Calculations on intermetallic Ca2Pd (space group I4/mcm, tetragonal) with BEEF-vdW yield a volume per atom of 28.5 Å^3/atom. With rVV10, we obtain for the zirconium titanium selenide ZrTi2Se6 (space group P-3m1, trigonal) (uniaxial strain ∥ [1-100]: -1.2%) a volume per atom of 23.4 Å^3/atom. Calculations on the barium niobium tin oxide Ba3NbSn2O9 (space group P-3m1, trigonal) with DFT-PBEsol yield a volume per atom of 14.5 Å^3/atom. With GFN1-xTB (tight binding), we obtain for Ge3Si7 (space group R3m, rhombohedral) a volume per atom of 22.6 Å^3/atom. Calculations on intermetallic Mg2Pd3Sn2 (space group R3m, rhombohedral) with OFR2 yield a volume per atom of 18.1 Å^3/atom. Calculations on Ba2BO3Br (space group P-3m1) with TM yield a volume per atom of 20.6 Å^3/atom. With DFT-PBEsol, we obtain for Zr6CO5 (space group P4/mmm, tetragonal) a volume per atom of 12.6 Å^3/atom. With BEEF-vdW, we obtain for the silver tin gallium fluoride AgSnGaF6 (space group P3, trigonal) (+1.5% isotropic strain within the (0001) plane) a volume per atom of 16.3 Å^3/atom. Calculations on intermetallic AlPdGa (space group P-6m2, hexagonal) with WC yield a volume per atom of 15.3 Å^3/atom. Calculations on Ga3B2NP4 (space group R3m, rhombohedral) with DFT-PBEsol yield a volume per atom of 14.7 Å^3/atom. Calculations on intermetallic TaFeNi2 (space group I4/mmm, tetragonal) with EAM (force field) yield a volume per atom of 12.0 Å^3/atom. Calculations on intermetallic WRuAl (space group I4mm, tetragonal) with DFT-r2SCAN yield a volume per atom of 14.2 Å^3/atom. Calculations on intermetallic TaW2Ru (space group C2/m, monoclinic) with DFT-PBEsol yield a volume per atom of 15.6 Å^3/atom. Calculations on Rb2KTeH (space group P4/mmm) with DFT-PBEsol yield a volume per atom of 32.5 Å^3/atom. With DFT (LDA), we obtain for Mg2SnSiN4 (space group I-4, tetragonal) a volume per atom of 11.9 Å^3/atom. Calculations on the chromium nitride Cr4N (space group Cmmm, orthorhombic) (pressure: 5 GPa) with DFT-PBEsol yield a volume per atom of 10.0 Å^3/atom. With PET-OMat-S+D3(BJ) (machine-learned potential), we obtain for Ca2SCl2 (space group P-3m1) a volume per atom of 25.3 Å^3/atom. Calculations on intermetallic ZrAgSn (space group I4mm, tetragonal) with DFT-PBEsol yield a volume per atom of 20.4 Å^3/atom. With PET-OMAD-S (machine-learned potential), we obtain for intermetallic TiRhPdCu (space group Pmmm, orthorhombic) a volume per atom of 13.5 Å^3/atom. With MACE-MPA-0 (machine-learned potential), we obtain for intermetallic Ti2MoAl5 (space group Pmm2, orthorhombic) a volume per atom of 15.6 Å^3/atom. Calculations on SrMg2PAs (space group Cm) with DFT-r2SCAN yield a volume per atom of 24.1 Å^3/atom. Calculations on InGaAl2N4 (space group C2/m) with DFT-HSE06 yield a volume per atom of 9.6 Å^3/atom. Calculations on Cd2OS (space group P3m1, trigonal) (pressure: 0.5 GPa) with DFT-PBEsol yield a volume per atom of 20.0 Å^3/atom. With r2SCAN+SOC, we obtain for the barium lutetium oxide Ba3Lu2O7 (space group I4/mmm, tetragonal) (pressure: 3 GPa) a volume per atom of 16.2 Å^3/atom.